First-principles data

According to PBEsol, randomly placed Ni atoms on Ti sites in titanium disilicide (TiSi<sub>2</sub>) (Fddd) (2.9 defects per 100 lattice sites, i.e. 9% of the Ti sublattice) has a typical distance from Ni to the nearest Ni of 4.60 Å, a typical distance from Ni to the nearest Ti of 3.11 Å, a typical distance from Ni to the nearest Si of 2.43 Å, a typical distance from Ti to the nearest Ti of 3.15 Å, a typical distance from Ti to the nearest Si of 2.52 Å and a typical distance from Si to the nearest Si of 2.50 Å.